Computed values

* a single Mg adatom at an A step (with a square microfacet) of Au(111): GGA-PBEsol (remark: the same calculation in r2SCAN+rVV10 missed its lab check on barriers; the adatom is metastable, as it's lower once it enters or rearranges the surface) terrace hopping barrier, upper terrace 0.074 eV, energy barrier for hops parallel to the step, at its lower edge 0.427 eV, interlayer hopping barrier E_a, upper step edge → lower terrace 0.334 eV, ES barrier for descent by hopping, E_saddle(step) − E_saddle(terrace) 0.269 eV, interlayer diffusion barrier by the exchange (push-out) mechanism, from the upper step edge 0.131 eV, Ehrlich–Schwöbel barrier via atomic exchange (saddle-point energy at the step minus that on the terrace) 0.067 eV
* Ge-substituted InN (P63mc, In-site dopant fraction 2.78%, dopant density 8.9×10²⁰ cm⁻³), regularly spaced neutral dopants, constrained to the pristine r2SCAN cell, no SO coupling: TASK on r2SCAN geometries (remark: the same calculation in HSE06 missed its lab check) Burstein–Moss shift of the undoped host at the same electron concentration in the rigid-band approximation 1.693 eV, Drude effective mass of the dopant-free host with as many conduction electrons, modelled with rigid bands 0.390 m0, ħω_p (unscreened, undoped host in the RBA, equal electron density) 1.77 eV
* monoclinic HfO₂ (P21/c) alloyed with Ca and Mo at 3.12% and 3.12% of the metal sites, respectively, fully relaxed Hf₃₀CaMoO₆₄ supercell, one special quasi-random structure: r²SCAN (remark: not checked against measurements) shortest edge length of the pseudo-cubic unit cell 5.118 Å, middle pseudocubic lattice parameter 5.186 Å, longest pseudocubic axis 5.296 Å
* MoF₆ adsorbate on θ-TaN(0001) with 100% NH occupancy of the next N layer sites, molecularly adsorbed at 1.12 per nm²: r2SCAN+rVV10 (remark: not checked against measurements; an idealized termination; a bond of the surface opens) E_ad (negative values indicate attraction to the surface) -1.91 eV
* α-cristobalite SiO2(101) with 4.9 single silanols per nm², etch step (*O)SiF3 + ClF3(g) → *OClF2 + SiF4(g) (ClF3 breaking the last Si-O back bond; once the site has reacted with 2 HF), 1.63 nm² cell: r2SCAN+rVV10 (remark: the saddle covers only a later part of the step) Δμ_⊥ per cell (initial surface → TS, outward positive) -0.48 e Å
* wurtzite BeO (P63mc), Li on Be's site next to Li on Be's site, in its lowest form at each charge: HSE (remark: not checked against measurements) formation energy relative to the unstrained crystal at -1.5% hydrostatic volume strain, charge +1, Fermi energy at the valence band edge 256 meV, formation energy relative to the unstrained crystal at +1.5% hydrostatic volume strain, charge +1, Fermi energy at the valence band edge -262 meV, strain-induced shift in formation energy under -2% in-plane biaxial strain on (001), q = +1, E_F = E_VBM 389 meV, strain-induced shift in formation energy under +2% in-plane biaxial strain on (001), q = +1, E_F = E_VBM -405 meV, ΔE_form (-1% strain, uniaxial stress ∥ [100], q = +1, E_F at VBM, most stable orientation) -30 meV, ΔE_form (+1% strain, uniaxial stress ∥ [100], q = +1, E_F at VBM, most stable orientation) -132 meV
* diamond cubic Si (Fd-3m), Au on Si's site next to Te on Si's site, in its lowest form at each charge: DD-r2SCAN relaxation volume ΔV_rel of the -1 charge state, Fermi energy at the valence band edge 15.9 Å³, relaxation volume of the defect with charge -1, electron chemical potential at the CBM 18.6 Å³, ∂E^f/∂ε_biax, (001) plane, tensile ε > 0, q = -1, E_F = VBM -124 meV/%, minimum ∂E_form/∂ε over orientations, uniaxial tension along [110] with lateral relaxation, charge state -1, Fermi level at E_v -64 meV/%, upper limit over orientations of the formation energy vs. tensile strain slope, uniaxial stress along [110], charge -1, Fermi energy at the valence band edge -53 meV/%
* α-Al₂O₃(0001), hydroxylated, 15.3 bridging OH groups/nm², reaction O-H* + Sb(NMe2)3 → O-Sb(NMe2)2* + HNMe2 (first ligand exchange), 1.37 nm² supercell: transition-state theory on r2SCAN+rVV10 (remark: this method missed its lab check on barriers) log10 of the rate coefficient in s⁻¹ for crossing the barrier out of the adsorbed state at 100 °C 2.1, log10 of the rate coefficient in s⁻¹ for crossing the barrier out of the adsorbed state at 200 °C 4.1, log10 of the rate coefficient in s⁻¹ for crossing the barrier out of the adsorbed state at 300 °C 5.4, log10 of the rate coefficient in s⁻¹ for crossing the barrier out of the adsorbed state at 400 °C 6.3
* perovskite CaTiO3 with 2 Bi for Ca and 2 Sc for Ti in 8 formula units, one quasi-random cell, stress-free, space group P1: r2SCAN+rVV10 (remark: not checked against measurements) average length of the bonds to scandium 2.070 Å, minimum first-shell bond length R_min of Sc 2.017 Å, effective number of neighbours coordinating scandium 5.9, Δr_max(Sc) from the ideal site 0.12 Å, Δr_max(O) from the ideal site 0.66 Å
* hydroxylated monoclinic HfO2(-111), with 2.3 terminal OH, 2.3 bridging OH and 2.3 H2O per nm², reaction O-H* + WF6 → O-WF5* + HF (first ligand exchange), 1.31 nm² cell: r2SCAN+rVV10 (remark: other bonds change too) ZPE correction to the reaction energy from separated reactants to separated products -0.05 eV
* orthorhombic (Pca2_1) ZrO₂(001) ferroelectric capacitor with W(110) electrodes at zero bias, 8 cation planes thick, bcc W strained to fit the film, abrupt single-domain model, polarization counted from cubic fluorite, with 1/2 O added and 1/2 H added for each outermost cation at its top interface, polarized toward the top interface: r2SCAN+rVV10 (remark: not checked against measurements) mid-film out-of-plane polarization as a fraction of the bulk value 94 %
* an O vacancy with added Cl near the interface of amorphous HfO2 on amorphous SiO2, 5.5 Å into the amorphous HfO2 from interface 1: HSE (remark: one site in one model; a lower structure may be missing; includes a wider rearrangement of the stack; not checked against measurements) E_bind of Cl (isolated-atom reference, positive = stable against loss of the atom), E_F at the amorphous HfO₂ VBM 1.96 eV
* reaction HfCp(NH)Cl* → Hf(NH)Cl* + (Cp)* on Hf/N-terminated HfN(100): rev-vdW-DF2 (remark: this method puts whole depositions too far uphill) reaction energy E_rxn, non-interacting separate adsorbates 0.47 eV
* W (Im3̄m, No. 229), ordered substitutional alloy with Hf occupying 1/16 of the W sites, uncharged W₁₅Hf ordered cell, symmetry Pm-3m: RPBE average cell edge a reduced to the host unit cell 3.211 Å
* tetragonal WSi₂ (I4/mmm, No. 139), Fe on the W site (Fe_W): r²SCAN (remark: not checked against measurements; may not be converged with the cell's size) defect formation energy of dissolved Fe, chemical potentials fixed by bulk Fe and bulk W 1.29 eV
* free-standing (101) slab of tetragonal (P42/nmc) Hf₀.₅Zr₀.₅O₂ with 6 cation layers, indexed on a 3.6 × 3.6 × 5.2 Å cell, Hf and Zr in alternate planes, with 2 H2O taken up on each face, doped with 2 N for O and 1 O vacancy per 45 Å² cell, dopants in the outermost cation layer at the face with the higher vacuum level before doping: LDA on r2SCAN+rVV10 geometries (remark: not checked against measurements) nitrogen incorporation energy with uptake of NH₃ and release of H₂O 1.439 eV per N